| crystal | space group | case | method | remark | result |
|---|---|---|---|---|---|
| In-Zn-O in the amorphous phase (In:Zn at. ratio 5:1) | - | In atom (bonded to 5 O; 2.82 Å from the defect) at interstitial H (charge +1; as a hydroxyl; nearest metals In at 2.6 Å, In at 2.6 Å, In at 2.6 Å, In at 2.8 Å and In at 3.4 Å) | LAK on r2SCAN geometries | such values missed their lab check, which had only other elements; a learned potential made the glass | quadrupole coupling C_Q of ¹¹⁵In 226 MHz |
| wurtzite AlN | P63mc | Sr on Al's site, charge 0, spin 1/2, about Cs symmetry, nucleus: Al with 4 N at 1.86 to 1.93 Å, 1.93 Å from the atom with the most spin | HSE06 | - | quadrupole coupling eQVzz/h of ²⁷Al 9.32 MHz; field-gradient asymmetry η 0.37; net spin on the atom (in its Voronoi cell) 0.000 electrons; net s spin on the atom (in its PAW sphere) -0.002 electrons; net p spin on the atom (in its PAW sphere) -0.005 electrons; net d spin on the atom (in its PAW sphere) 0.003 electrons |
| HfO₂ | - | Hf primary knock-on atom (PKA), monoclinic baddeleyite structure, axes a < b < c, β = 99°, bonded to 7 O, 192-atom cell at 0 K, kicked about 3° off [010], 38° from pointing at a bonded neighbour, on a line that passes 1.3 Å from the O atom 1.6 Å ahead, one trajectory after a recoil of 42.8 eV | PBEsol on r2SCAN geometries | not checked against measurements | potential energy over the perfect crystal's (at the trajectory's highest frame) 27.76 eV |
| aqueous conversion of [Ta(HPO4)(H2PO4)(OH)3]⁻ (distorted octahedral, singlet, ligand bound by 3 phosphoryl O, protonated at phosphoryl O ×3) to [Ta(HPO4)(H2PO4)(OH)3(H2O)]⁻ (pentagonal bipyramidal, singlet, ligand bound by 3 phosphoryl O, protonated at phosphoryl O ×3) | - | balanced by liquid water; ligand, in any protonation state: phosphate | PBE0-D3(BJ)/SMD//B3LYP-D4 with no outer waters | not checked against measurements | standard Gibbs energy change at 25 °C 23.2 kJ/mol |